DFT results

| Crystal | Space group | System | lab value | Method | Remark | Formation enthalpy [eV/atom] |
|---|---|---|---|---|---|---|
| F4GdK | Pnma | - | - | PBE+U | - | -3.98 |
| Al2BaNb2O12Pb3 | I4mm | - | - | SevenNet-0 (machine-learned potential) | - | -2.31 |
| TiPbCSn | P3m1 | - | - | PBE | - | 0.80 |
| CuAsSe2 | P-4m2 | - | CuAsSe2 (phase not stated): formation enthalpy = -73.8 kJ/mol, or -0.191 eV/atom (298 K, EMF) | PBE | doubtful: it includes the strain energy of another functional's geometry | -0.01 |
| Cu2MgO4Zn | P3m1 | - | - | PBE | doubtful: it includes the strain energy of another functional's geometry | -1.20 |
| CLi2S3 | P6_3/mcm | - | - | MACE-MPA-0 (machine-learned potential) | - | -0.55 |
| Fe2Na2O7Tl2 | P-3m1 | - | - | PBE+U | - | -1.17 |
| Sc2AlN3 | C2/m | C2/m order with 44% unlike pairs | - | PBEsol | - | -1.78 |
| C2SiW | P3m1 | P3m1 order with 25% unlike pairs | - | SevenNet-l3i5 (machine-learned potential) | - | 0.17 |
| BaHfO6SrZr | F-43m | - | - | MACE-MPA-0 (machine-learned potential) | - | -3.44 |
| AsGaP2Se6 | P2_1 | - | - | LDA | doubtful: it includes the strain energy of another functional's geometry | -0.05 |
| IrMn3N | Pm-3m | - | - | PBE | doubtful: it includes the strain energy of another functional's geometry | -0.14 |
| AlBN3Y | P3m1 | - | - | PET-OMat-S (machine-learned potential) | - | -0.74 |
| AsGa6Sb5 | Cm | - | - | PBE+D3 | doubtful: it includes the strain energy of another functional's geometry | -0.19 |
| Ga2NP | P3m1 | - | - | PBEsol | doubtful: it includes the strain energy of another functional's geometry | -0.24 |
| Co4LuP4 | P4_2/nmc | - | - | PBE | - | -0.61 |